DFT results

LC-ωPBE-D3(BJ)/SMD//B3LYP-D4 predicts that Ge–Si bond oxidation in GeF<sub>3</sub>-SiH<sub>3</sub> (SiGe cluster model) by aqueous H<sub>2</sub>O<sub>2</sub> (3 additional explicit water molecules, 1 M etchant, stepwise oxidation) (remark: this method missed its lab check; no saddle was found, so a constrained structure stands in for it) has a Gibbs energy of the first transition state relative to the separated reactants (Si-O forms, Ge-Si breaks and 2 H transfers, 25 °C) of 30.1 kJ/mol. PBE0-D3(BJ)/SMD//B3LYP-D4 predicts that the aqueous-phase oxidation of Si(GeH<sub>3</sub>)F<sub>2</sub>-GeH<sub>3</sub> (a cluster representing SiGe) at the Si-Ge bond by the HO<sub>2</sub>⁻ ion (3 additional explicit water molecules, 1 M etchant, stepwise oxidation) (remark: this method missed its lab check; no saddle was found, so a constrained structure stands in for it; in ωB97M-V/SMD it lies below a neighboring minimum, so is no barrier from that side) has a ΔG‡(TS1) vs. separated reactants (Si–O formation, 25 °C) of 24.4 kJ/mol. LC-ωPBE-D3(BJ)/SMD//B3LYP-D4 gives the aqueous cleavage of the Si-O bond of Si(OSi(OH)3)2(OH)-OSi(OH)3 (a cluster model of SiO2) by OH⁻ (associative pathway, 3 additional explicit waters, etchant concentration 1 mol/L) (remark: this method missed its lab check; in ωB97M-V/SMD it lies below a neighboring minimum, so is no barrier from that side) a ΔG‡(TS1) vs. separated reactants (Si–O formation, 25 °C) of 22.4 kJ/mol and a ΔG‡(TS2, H transfer) measured from the separated reactants at 25 °C of 9.5 kJ/mol. PBE0-D3(BJ)/SMD//B3LYP-D4 gives the aqueous SiF<sub>3</sub>-OSi(OSiH<sub>3</sub>)<sub>3</sub> + OH⁻ reaction (Si–O cleavage, SiO<sub>2</sub> cluster model) (associative pathway, 3 additional explicit waters, etchant concentration 1 mol/L) (remark: this method missed its lab check; no saddle was found, so a constrained structure stands in for it) a first transition-state free energy with respect to infinitely separated reactants (silicon–oxygen bond formation and hydrogen transfer, 25 °C) of 37.7 kJ/mol. ωB97M-V/SMD//B3LYP-D4 predicts that HF attack in aqueous solution that breaks the Si–Si bond of SiF<sub>2</sub>-Si on a (100)-type edge of a ten-atom silicon cage passivated with hydrogen (associative pathway, 3 additional explicit waters, etchant concentration 1 mol/L) (remark: this method missed its lab check; in ωB97M-V/SMD it lies below a neighboring minimum, so is no barrier from that side) has a first transition-state free energy with respect to infinitely separated reactants (silicon–fluorine bond formation and hydrogen transfer, 25 °C) of 27.9 kJ/mol. ωB97M-V/SMD//B3LYP-D4 gives the Ge–H bond-breaking reaction of GeH(SiH<sub>3</sub>)F–H, a cluster model for SiGe, with OH⁻(aq) (associative pathway, 3 additional explicit waters, etchant concentration 1 mol/L) (remark: this method missed its lab check; no saddle was found, so a constrained structure stands in for it) a ΔG‡(TS1) vs. separated reactants (Ge–O formation, 25 °C) of 38.2 kJ/mol. ωB97M-V/C-PCM//B3LYP-D4 predicts that the aqueous cleavage of the Ge-Si bond of Ge(OH)3-SiH3 (a cluster model of SiGe) by water (3 further explicit waters, in pure water, associative path) (remark: this method missed its lab check; in ωB97M-V/SMD it lies below a neighboring minimum, so is no barrier from that side) has a relative Gibbs free energy of TS1 (Ge-O bond forming and 2 H transfers, 25 °C, separated reactants set to zero) of 82.3 kJ/mol and a Gibbs free energy of TS3 (2 H transfers) relative to the separated reactants at 25 °C of 177.0 kJ/mol. r2SCAN-D4/SMD//B3LYP-D4 predicts that the aqueous cleavage of the Si-O bond of Si(OH)2F-OSiH3 (a cluster model of SiO2) by acetic acid (3 further explicit waters, etchant at 1 mol/L, associative path) (remark: this method missed its lab check; in ωB97M-V/SMD it lies below a neighboring minimum, so is no barrier from that side) has a relative Gibbs free energy of TS1 (Si-O bond forming and 2 H transfers, 25 °C, separated reactants set to zero) of 31.3 kJ/mol and a ΔG‡(TS2, H transfer) measured from the separated reactants at 25 °C of 57.8 kJ/mol.